Calculated properties

Within HSE06-D3(BJ)//r²SCAN+rVV10, the etch step (*Ge)(*GeH)2Ge(OH) + H2O(g) → (*Ge)(*GeH)Ge(OH)2 + *GeH2 (H2O breaking the Ge-Ge chain bond) on hydrogen-terminated germanium (110) with one Ge-H bond per top-layer atom (lateral cell size: 1.36 nm²) (remark: not checked against measurements) is found to have a reactant adsorption energy (negative if bound) of -0.34 eV and a reaction energy ΔE_r (product relative to isolated reactants) of 0.98 eV.

The reaction O-SiCl3* + OH → O-SiCl2(OH)* + Cl (ligand's substitution by a radical; following O-H* + SiCl4 → O-SiCl3* + HCl; the grafted Si is bonded to one O of the surface) on α-cristobalite SiO2(101) slab with 4.9 single Si–OH groups per square nanometer of surface (computational cell spanning 1.63 nm^2) was studied in HSE06-D3(BJ)//r²SCAN+rVV10 with a CCSD(T) cluster correction (remark: not checked against measurements), where its reactant adsorption energy (negative if bound) equals -0.03 eV, its energy of the separated products relative to the separated reactants equals -1.04 eV, its pre-desorption reaction energy E_rxn (vs. separated reactants) equals -1.33 eV and its desorption energy E_des of the gaseous product equals 0.28 eV.

The reaction O-H* + Ir(acac)3 → O-Ir(acac)2* + Hacac (first ligand exchange) on hydroxylated α-Al2O3(0001) surface (15.3 bridging OH nm⁻²) (1.37 nm² simulation cell) was studied in ωB97M-V//r²SCAN+rVV10 (remark: not checked against measurements; a bond of the adsorbed molecule has already changed; a structure isn't fully relaxed), where its adsorption energy before reaction (negative if bound) equals -1.24 eV.

Within r²SCAN+rVV10, the etch step (*N)2(*NH)SiF + HF(g) → (*N)2SiF2···*NH2 (HF adding across the Si-N back bond (to *NH), with a neighbouring group of the surface as the proton's relay) on OH/NH-terminated β-Si3N4(0001) (6.0 OH/nm², 6.0 NH/nm²) (lateral cell size: 1.50 nm²) (remark: not checked against measurements; the surface is metastable, as it has a lower form) is found to have a reactant adsorption energy (negative if bound) of -0.63 eV.

Within RPBE//r²SCAN+rVV10, the reaction H2S(g) → SH* + H* (dissociative adsorption) at neighbouring atoms of two dimers in one row (bare Si and bare Si) on clean Si(001)-2×1 (2.36 nm² cell) (remark: not checked against measurements) is found to have an adsorption energy before reaction (negative if bound) of -0.49 eV.

The reaction AlMe3 → AlMe2* + Me* (dissociative adsorption) on bare InAs(110) (1.57 nm² cell) was studied in r²SCAN+rVV10 (remark: not checked against measurements), where its adsorption energy before reaction (negative if bound) equals -1.26 eV, its ΔE_rxn from the separated reactants to the product equals -1.06 eV and its E(product, best site found) − E(separated reactants) equals -1.11 eV.